Calculated properties

compound & system & functional & remark & result \\
\hline
amorphous InGaZnO4 of low density (4.75 g/cm³) & O atom (neighbours Ga at 1.80 Å (which has 4 O), Ga at 1.86 Å (4 O), Ga at 2.27 Å (4 O); 2.59 Å from the defect) at an O vacancy (charge 0; the missing O was bonded to 2 In and 1 Ga; nearest metals Ga at 1.4 Å, In at 2.0 Å, In at 2.0 Å, Ga at 3.1 Å and Zn at 3.1 Å), 1 eV broadening, energy scale calibrated to ZnO's measured peak & r2SCAN with half a core hole & not checked against measurements; a learned potential made the glass & O K-edge XAS peak cross-section (1st of 2 peaks) 0.86 Mb; O K-edge XAS peak cross-section (peak 2 of 2) 1.13 Mb \\
amorphous In-Ga-Zn oxide (In:Ga:Zn = 2:3:1) & O atom (neighbours Ga at 1.88 Å (which has 5 O), Zn at 1.97 Å (4 O), Zn at 2.01 Å (4 O), Ga at 2.06 Å (5 O)), defect-free, quenched sample 5, 1 eV broadening, energy scale calibrated to ZnO's measured peak & r2SCAN with half a core hole & not checked against measurements; a learned potential made the glass & O K-edge XAS peak cross-section (1st of 4 peaks) 1.25 Mb; O K-edge XAS peak cross-section (peak 2 of 4) 1.09 Mb; σ$_{peak}$ (O K-edge XAS, peak 3 of 4) 0.78 Mb; oxygen K-edge X-ray absorption cross section at peak 4 of 4 0.58 Mb \\
amorphous multicomponent oxide with In, Ga and Zn cations in a mole ratio of 3:2:1 & O atom (neighbours Ga at 1.86 Å (which has 4 O), In at 2.14 Å (5 O), In at 2.17 Å (5 O); 2.06 Å from the defect) at an O vacancy (charge +2; the missing O was bonded to 3 In; nearest metals In at 2.0 Å, In at 2.3 Å, In at 2.4 Å, Ga at 3.1 Å and Ga at 3.4 Å), convolved with a 1 eV broadening function, energies calibrated on the observed peak of ZnO & r2SCAN with half a core hole & not checked against measurements; a learned potential made the glass & O K-edge XAS peak cross-section (1st of 4 peaks) 1.01 Mb; O K-edge XAS peak cross-section (peak 2 of 4) 1.01 Mb; σ$_{peak}$ (O K-edge XAS, peak 3 of 4) 0.78 Mb; oxygen K-edge X-ray absorption cross section at peak 4 of 4 0.52 Mb \\
a-InGaO (In:Ga = 1:2) & O atom (neighbours Ga at 1.86 Å (which has 4 O), Ga at 1.87 Å (3 O), In at 2.27 Å (6 O); 2.2 Å from the defect) at an O vacancy (charge 0; the missing O was bonded to 1 In and 2 Ga; nearest metals Ga at 1.2 Å, In at 2.2 Å, Ga at 2.6 Å, Ga at 2.8 Å and Ga at 3.5 Å), convolved with a 1 eV broadening function, energies calibrated on the observed peak of ZnO & LAK with a full core hole on r2SCAN geometries & not checked against measurements; a learned potential made the glass & O K-edge XAS peak cross-section (1st of 3 peaks) 1.08 Mb; O K-edge XAS peak cross-section (peak 2 of 3) 0.98 Mb; σ$_{peak}$ (O K-edge XAS, peak 3 of 3) 0.61 Mb \\